formula, symmetry, functional, remark, formation energy [eV per atom]
HfMoCN, P3m1, DFT-r2SCAN, -, -0.70
LuNbO₄, No. 141, DFT-PBE, -, -3.04
ScNbSi₄, No. 22, DFT-PBE, doubtful: it includes the strain energy of another functional's geometry, -0.46
MgMn₆AlGa₂As₃, No. 187, DFT (LDA), doubtful: it includes the strain energy of another functional's geometry, -0.10